## LiFeAlH$_6$ (20$\bar{2}$5) surface in R3, without spin polarization
r2SCAN meta-GGA results
remark: may be polar
surface energy: 0.37 J/m2

## Ti2Mn3Si in P63/mmc, (11-20) surface
r2SCAN meta-GGA results
surface energy: 2.10 J/m2

## CaIn (211) surface in Pm$\bar{3}$m
r2SCAN meta-GGA results
surface energy: 0.74 J/m2

## ordered Ba$_{0.75}$Sr$_{0.25}$O (100) surface in Amm2
r2SCAN meta-GGA results
surface energy: 0.41 J/m2

## TiPdSi (001) surface in Pnma
r2SCAN meta-GGA results
surface energy: 2.24 J/m2

## half-Heusler LiInGe (110) surface in F$\bar{4}$3m
r2SCAN meta-GGA results
surface energy: 0.70 J/m2

## TeBr2 in P1, (001) surface
r²SCAN+rVV10 results
surface energy: 0.12 J/m2

## TcAl (101) surface in P4/mmm
r2SCAN meta-GGA results
surface energy: 1.56 J/m2

## 8H-SiC in P63mc, (10-10) surface
r2SCAN meta-GGA results
surface energy: 3.79 J/m2
lab value: SiC (hexagonal, P63mc): mean surface energy = 3 J/m²

## Sc6Ni2Rh in Immm, (310) surface, no spin
r2SCAN meta-GGA results
surface energy: 1.55 J/m2

## LiHgPS$_4$ (101) surface in I$\bar{4}$
r2SCAN meta-GGA results
surface energy: 0.21 J/m2

## Zr$_5$Sn$_4$ (11$\bar{2}$2) surface in P6$_3$/mcm
r2SCAN meta-GGA results
surface energy: 1.37 J/m2

## TbTiSi (001) surface in P4/nmm
r2SCAN meta-GGA results
surface energy: 0.80 J/m2

## Zr$_5$Te$_4$ (110) surface in I4/m
r2SCAN meta-GGA results
surface energy: 0.49 J/m2

## TiTa$_2$Fe$_8$Al (01$\bar{1}$1) surface in P3m1
r2SCAN meta-GGA results
surface energy: 2.59 J/m2

## Li$_2$SrSiSe$_4$ (001) surface in I$\bar{4}$2m
r²SCAN+rVV10 results
surface energy: 0.63 J/m2

## K$_2$NaAlAs$_2$ (010) surface in Ibam
r2SCAN meta-GGA results
surface energy: 0.19 J/m2

## monoclinic NaSbS2 in C2/c, (110) surface
r²SCAN+rVV10 results
surface energy: 0.34 J/m2

## Tl$_2$LaBr$_5$ (100) surface in Pnma
r2SCAN meta-GGA results
surface energy: 0.16 J/m2

## HgCdSeS (10$\bar{1}$4) surface in R3m
r²SCAN+rVV10 results
surface energy: 0.45 J/m2

## V$_2$RuN (20$\bar{2}$1) surface in P6$_3$/mmc
r2SCAN meta-GGA results
surface energy: 2.43 J/m2

## Zr$_5$Rh (113) surface in Cmcm
r2SCAN meta-GGA results
surface energy: 1.79 J/m2

## HfNi$_4$As$_2$ (210) surface in P4$_2$/mnm, without spin polarization
r2SCAN meta-GGA results
surface energy: 1.60 J/m2

## tetragonal SrSnO$_3$ (110) surface
r2SCAN meta-GGA results
surface energy: 1.31 J/m2